1. SrAgMnAs$_2$ (space group I-4m2), on the lattice of SrCuMnAs2: optB88-vdW electronic DOS in a window of about ±0.2 eV centered on the Fermi energy 0.292 states/eV per atom, electron spin polarization in an energy window around E$_F$ 50.20 %, maximum spin magnetic moment on a single atom 3.619 μB
2. LaRhAs (space group I4$_1$md), +3% uniaxial strain along [110]: SCAN electronic DOS in a window of about ±0.2 eV centered on the Fermi energy 0.538 states/eV per atom